Computed values

## CoAl3 intermetallic (P4/mmm, no. 123), +1.6% biaxial strain parallel to (001)
r²SCAN results
lowest zone-center optical phonon frequency (negative if imaginary): 122.6 cm^-1

## isoferroplatinum (FePt3)
GGA-PBEsol results
remark: not the ground state
lowest zone-center optical phonon frequency (negative if imaginary): 111.8 cm^-1

## ordered Cd0.5Zn0.5S0.5Se0.5 (P3m1, no. 156)
MACE-MPA-0+D3(BJ) (machine-learned potential) results
lowest zone-center optical phonon frequency (negative if imaginary): 40.64 cm^-1

## ordered YSc0.5Ga0.5N2 (R-3m, no. 166), in the unit cell of Y2ScInN4
DFT-LDA results
lowest zone-center optical phonon frequency (negative if imaginary): 26.52 cm^-1
mean electronic dielectric constant ε∞: 10.32

## ordered MgZr0.5Ti0.5O3 (I4/m, no. 87)
MACE-MPA-0 (machine-learned potential) results
lowest zone-center optical phonon frequency (negative if imaginary): -272.8 cm^-1

## ordered TiW0.5Mo0.5C2 (C2/m, no. 12)
PET-MAD-S 1.6 (machine-learned potential) results
lowest zone-center optical phonon frequency (negative if imaginary): -151.5 cm^-1

## gold (R-3m, no. 166)
MACE-MPA-0 (machine-learned potential) results
lowest zone-center optical phonon frequency (negative if imaginary): 34.84 cm^-1

## magnesium bismuthide (P-3m1, no. 164), in the unit cell of Mg3Sb2
PET-MAD-S 1.6 (machine-learned potential) results
lowest zone-center optical phonon frequency (negative if imaginary): 63.69 cm^-1

## Pb2HfTiO6 (I4mm), at 2.5 GPa
r²SCAN results
lowest zone-center optical phonon frequency (negative if imaginary): -31.89 cm^-1
mean electronic dielectric constant ε∞: 6.160
n∞ (orientational average): 2.482
birefringence Δn (ne − no): -0.045

## gallium scandium nitride (GaSc5N6) (P-6m2, no. 187)
PET-OMat-S (machine-learned potential) results
lowest zone-center optical phonon frequency (negative if imaginary): 122.8 cm^-1

## mercury magnesium telluride (Hg2MgTe3) (P3m1, no. 156)
GGA-PBEsol results
lowest zone-center optical phonon frequency (negative if imaginary): 19.09 cm^-1

## In2GaAs2Sb (P-3m1, no. 164), (0001) biaxial strain, ε∥ = -2.4%, ε⊥ = 0
MACE-MPA-0 (machine-learned potential) results
lowest zone-center optical phonon frequency (negative if imaginary): 61.73 cm^-1

## yttrium scandium aluminum nitride (YScAlN3) (P3m1, no. 156), uniaxial strain ∥ [1-100]: +2.4%
DFT-LDA results
lowest zone-center optical phonon frequency (negative if imaginary): 143.0 cm^-1

## hcp iridium (P6_3/mmc, no. 194), under 10 GPa
GGA-PBEsol results
lowest zone-center optical phonon frequency (negative if imaginary): 137.1 cm^-1

## ordered Si0.5Ge0.5 (Pmna, no. 53), shear strain of +4.5% between the [100] and [010] directions
MS2 results
lowest zone-center optical phonon frequency (negative if imaginary): 77.04 cm^-1

## RuCoNi2Si8 (Cmmm)
GFN1-xTB (tight binding) results
lowest zone-center optical phonon frequency (negative if imaginary): -85.74 cm^-1

## ScBN2 (P-6m2, no. 187)
rev-vdW-DF2 results
lowest zone-center optical phonon frequency (negative if imaginary): -436.4 cm^-1

## aluminum tantalate (Cmmm, no. 65), under 6 GPa
PET-OMAD-S (machine-learned potential) results
lowest zone-center optical phonon frequency (negative if imaginary): 104.8 cm^-1

## ThTi2O6 (C2/c), -0.5% uniaxial strain along [010]
r²SCAN results
lowest zone-center optical phonon frequency (negative if imaginary): 77.64 cm^-1
mean electronic dielectric constant ε∞: 5.242
n∞ (orientational average): 2.290

## hcp V (P63/mmc)
MACE-MPA-0 (machine-learned potential) results
lowest zone-center optical phonon frequency (negative if imaginary): -99.20 cm^-1

## cubic STO, uniaxially strained by -3% along [001], zero transverse strain
DFT-LDA results
lowest zone-center optical phonon frequency (negative if imaginary): -98.61 cm^-1
mean electronic dielectric constant ε∞: 6.277
lab value: unstrained SrTiO3 (Pm-3m): electronic permittivity 6.2 (from n squared)

## Ni6SiS2 (I4mm, no. 107)
PET-OMat-S (machine-learned potential) results
lowest zone-center optical phonon frequency (negative if imaginary): 53.29 cm^-1

## HfSSe, sheet, +3.2% uniaxial strain along the shortest lattice vector
GGA-PBEsol results
lowest zone-center optical phonon frequency (negative if imaginary): 102.4 cm^-1

## strontium tungsten rhenium oxide (Sr2WReO6) (Fm-3m, no. 225)
SevenNet-l3i5 (machine-learned potential) results
lowest zone-center optical phonon frequency (negative if imaginary): -170.1 cm^-1